First-principles data

LiSb (P4/mmm) by WC => density of states within about 0.2 eV of the Fermi level 0.291 states/eV per atom, mean Fermi velocity 13.21 10⁵ m/s